First-principles data

[r2SCAN+rVV10] amorphous GeSe2, one H2O molecule, at one cell's bottleneck, centred 1.84 Å from the nearest atom of the undisturbed glass, closest contact H to Se 2.30 Å (remark: not checked against measurements; a learned potential made the glass; a lower path may be missing): activation energy for permeation, from the gas phase to the top of the easiest path through the glass = 0.01 eV, percolation barrier for diffusion through the glass, measured from the deepest site = 0.54 eV, ZPVE contribution to the permeation energy barrier = 0.06 eV
[rev-vdW-DF2 on r2SCAN+rVV10 geometries] hydrogenated amorphous SiCN with 21 atomic percent hydrogen (simulated as Si46N32C26H28), one Xe atom, at one cell's bottleneck, in a ring of 10 Si, 6 C and 4 N atoms, centred 1.83 Å from the nearest atom of the undisturbed glass, closest contact Xe to H 2.49 Å (remark: not checked against measurements; the glass is a bond-switching model): activation energy for permeation, from the gas phase to the top of the easiest path through the glass = 1.63 eV
[PBE0-D3(BJ) on r2SCAN+rVV10 geometries] porous organosilicate glass (SiCOH) with two methyl groups to three Si (modelled as Si27C18O45H54), one NO molecule, at one cell's bottleneck, centred 2.66 Å from the nearest atom of the undisturbed glass, closest contact N to H 2.71 Å (remark: not checked against measurements; the glass is a bond-switching model; the search can miss sites where the gas takes an electron or reacts; the top is approximate, as no saddle converged): activation energy for permeation, from the gas phase to the top of the easiest path through the glass = -0.18 eV, percolation barrier for diffusion through the glass, measured from the deepest site = 0.03 eV
[rev-vdW-DF2 on r2SCAN+rVV10 geometries] Ta2O5 with an amorphous structure, one Ne atom, at one cell's bottleneck, in a ring of 5 Ta and 5 O atoms, centred 1.72 Å from the nearest atom of the undisturbed glass, closest contact Ne to O 2.23 Å (remark: not checked against measurements; a learned potential made the glass; the top is approximate, as no saddle converged): activation energy for permeation, from the gas phase to the top of the easiest path through the glass = 1.58 eV, percolation barrier for diffusion through the glass, measured from the deepest site = 1.58 eV
[r2SCAN on r2SCAN+rVV10 geometries] Si40O70 model of amorphous SiOₓ with x = 1.75, one triplet O2 molecule, at one cell's bottleneck, in a ring of 7 Si and 6 O atoms, centred 2.16 Å from the nearest atom of the undisturbed glass, closest contact O to O 2.48 Å (remark: not checked against measurements; the glass is a bond-switching model; the search can miss sites where the gas takes an electron or reacts): activation energy for permeation, from the gas phase to the top of the easiest path through the glass = 1.03 eV, percolation barrier for diffusion through the glass, measured from the deepest site = 1.16 eV
[rev-vdW-DF2 on r2SCAN+rVV10 geometries] Zr2Al2O7 with an amorphous structure, one Kr atom, bottleneck of one cell, d(center–nearest atom) = 0.89 Å in the unperturbed host, guest–host d_min = 2.59 Å for Kr···O (remark: not checked against measurements; a learned potential made the glass; bonds of the glass change; the gas only turns or shifts at the saddle; a lower path may be missing): activation energy for permeation, from the gas phase to the top of the easiest path through the glass = 6.56 eV, percolation barrier for diffusion through the glass, measured from the deepest site = 2.86 eV
[r2SCAN+rVV10] Y2Si2O7 with an amorphous structure, one Ne atom, at one cell's bottleneck, in a ring of 3 Y, 1 Si and 4 O atoms, centred 1.74 Å from the nearest atom of the undisturbed glass, closest contact Ne to O 2.27 Å (remark: not checked against measurements; a learned potential made the glass; bonds of the glass change): activation energy for permeation, from the gas phase to the top of the easiest path through the glass = 1.54 eV, percolation barrier for diffusion through the glass, measured from the deepest site = 1.54 eV, ZPVE contribution to the permeation energy barrier = 0.04 eV
[PBE0-D3(BJ) on r2SCAN+rVV10 geometries] Al2SiO5 with an amorphous structure, one Kr atom, at one cell's bottleneck, in a ring of 5 Al, 1 Si and 6 O atoms, centred 1.09 Å from the nearest atom of the undisturbed glass, closest contact Kr to Al 2.42 Å (remark: not checked against measurements; a learned potential made the glass; bonds of the glass change): activation energy for permeation, from the gas phase to the top of the easiest path through the glass = 5.24 eV
[r2SCAN+rVV10] Ta3N5 with an amorphous structure, one Ar atom, at one cell's bottleneck, in a ring of 5 Ta and 5 N atoms, centred 1.68 Å from the nearest atom of the undisturbed glass, closest contact Ar to N 2.50 Å (remark: not checked against measurements; a learned potential made the glass; bonds of the glass change; a lower path may be missing): activation energy for permeation, from the gas phase to the top of the easiest path through the glass = 4.80 eV, percolation barrier for diffusion through the glass, measured from the deepest site = 4.73 eV, ZPVE contribution to the permeation energy barrier = 0.04 eV
[r2SCAN+rVV10] MgAl2O4 with an amorphous structure, one Ar atom (remark: not checked against measurements; a learned potential made the glass; in some cells a lower path may be missing): median of ETS − E_gas for permeation over 5 cells (TS: highest point of the easiest path through the glass, gas: free-gas reference state) = 4.39 eV, ZPE-corrected permeation barrier (highest point on the lowest-barrier path through the glass, relative to the free gas, median of 5 cells) = 4.42 eV, diffusion energy barrier ΔE_diff (top of the easiest pathway through the glass, with the lowest-energy site as zero), median value for 5 cells = 3.40 eV, zero-point-corrected migration barrier (maximum along the most favorable pathway through the glass, referenced to the deepest site, median of 5 simulation cells) = 3.41 eV
[r2SCAN+rVV10] amorphous GeS2, one Kr atom, at one cell's bottleneck, centred 1.94 Å from the nearest atom of the undisturbed glass, closest contact Kr to S 3.22 Å (remark: not checked against measurements; a learned potential made the glass): activation energy for permeation, from the gas phase to the top of the easiest path through the glass = 1.01 eV, percolation barrier for diffusion through the glass, measured from the deepest site = 1.18 eV, ZPVE contribution to the permeation energy barrier = 0.01 eV
[rev-vdW-DF2 on r2SCAN+rVV10 geometries] carbon-doped oxide (SiCOH) with one CH3 per Si (amorphous Si22C22O33H66 model), one Kr atom, bottleneck of one cell, d(center–nearest atom) = 1.68 Å in the unperturbed host, guest–host d_min = 2.71 Å for Kr···H (remark: not checked against measurements; the glass is a bond-switching model; the gas only turns or shifts at the saddle; the top is approximate, as no saddle converged): activation energy for permeation, from the gas phase to the top of the easiest path through the glass = 0.46 eV, percolation barrier for diffusion through the glass, measured from the deepest site = 0.63 eV
[PBE0-D3(BJ) on r2SCAN+rVV10 geometries] GeO2 with an amorphous structure, one N2 molecule, at one cell's bottleneck, in a ring of 7 Ge and 7 O atoms, centred 2.2 Å from the nearest atom of the undisturbed glass, closest contact N to O 2.55 Å (remark: not checked against measurements; a learned potential made the glass): activation energy for permeation, from the gas phase to the top of the easiest path through the glass = 0.72 eV, percolation barrier for diffusion through the glass, measured from the deepest site = 0.93 eV
[r2SCAN+rVV10] B-doped silica glass with B/Si = 4/15 (simulated as Si30B8O72), one He atom (remark: not checked against measurements; the glass is a bond-switching model): median of ETS − E_gas for permeation over 5 cells (TS: highest point of the easiest path through the glass, gas: free-gas reference state) = 0.20 eV, ZPE-corrected permeation barrier (highest point on the lowest-barrier path through the glass, relative to the free gas, median of 5 cells) = 0.24 eV, diffusion energy barrier ΔE_diff (top of the easiest pathway through the glass, with the lowest-energy site as zero), median value for 5 cells = 0.24 eV, zero-point-corrected migration barrier (maximum along the most favorable pathway through the glass, referenced to the deepest site, median of 5 simulation cells) = 0.27 eV
[PBE0-D3(BJ) on r2SCAN+rVV10 geometries] Hf2Si2O5N2 with an amorphous structure, one Ar atom, at one cell's bottleneck, in a ring of 2 Hf, 4 Si, 2 N and 4 O atoms, centred 1.83 Å from the nearest atom of the undisturbed glass, closest contact Ar to O 2.43 Å (remark: not checked against measurements; a learned potential made the glass): activation energy for permeation, from the gas phase to the top of the easiest path through the glass = 2.98 eV, percolation barrier for diffusion through the glass, measured from the deepest site = 2.86 eV
[r2SCAN on r2SCAN+rVV10 geometries] amorphous SnO2, one He atom, at one cell's bottleneck, in a ring of 4 Sn and 4 O atoms, centred 1.56 Å from the nearest atom of the undisturbed glass, closest contacts He to O 1.96 Å and He to O 2.04 Å (remark: not checked against measurements; a learned potential made the glass): activation energy for permeation, from the gas phase to the top of the easiest path through the glass = 1.85 eV, percolation barrier for diffusion through the glass, measured from the deepest site = 1.51 eV